Calculated properties

formula; symmetry; case; theory; remark; result
(10-10)-oriented trigonal Br6 Co1 Cs2 Sc1 surface; No. 164; 19.7 Å slab; LDA; -; net magnetic moment μ 0.20 μB/atom
monoclinic Bi1 In2 O5; No. 15; -; MACE-MPA-0 (machine-learned potential); -; ΔHf -1.48 eV per atom
monoclinic Al3 Ca2 Ir2; No. 12; -; r²SCAN; -; DOS within ~0.2 eV of EF 0.434 states/eV per atom
stannite Cu2HgSnSe4; I-42m; Ta substituting for Sn, 1 in 4; HSE06; doubtful; "total magnetization of the cell 0.000 μ_B; max. atomic spin moment ms 0.000 μ_B"
monoclinic Al5 In2 P4 Sb3; No. 8; -; GGA-PBEsol; -; ΔHf -0.26 eV per atom
HfTa2MoC4; C2/m; (010) surface, 4.7 Å film; HSE12+SOC; -; computed band gap 0.00 eV
rhombohedral F6 Mn1 Sr1; No. 166; point defect S_F, site fraction 1/24; r²SCAN; doubtful: the run may have ended in a false, metastable or unconverged electronic or spin state; average nearest-neighbor distance at the doped site 2.222 Å
monoclinic C4 Nb3 Ti5; No. 8; -; r²SCAN; -; "unit-cell parameter a 10.61 Å; unit-cell edge length b 6.105 Å; unit-cell parameter c 6.119 Å"
HfZrGa6; P4/mmm; neutral Ga vacancy (next to 8 Ga and 4 Hf), 32-atom cell; HSE06; -; DOS within ~0.4 eV of EF 0.302 states/eV per atom
monoclinic Ge1 In4 Pb3 Te4; No. 6; -; r²SCAN; doubtful: it includes the strain energy of another functional's geometry; E_mix (ref. InGeTe and InPbTe, both R-3m) -0.146 meV atom⁻¹
(110)-oriented tetragonal H1 Li1 Pd1 surface; No. 123; 15.6 Å slab; r2SCAN-L; doubtful: it includes the strain energy of another functional's geometry; surface energy per unit area 0.92 J m-2
(010)-oriented orthorhombic ordered Cd0.2Hg0.8Se0.2Te0.8 surface; No. 44; 9.1 Å slab; GGA-PBEsol; -; surface energy per unit area 0.19 J m-2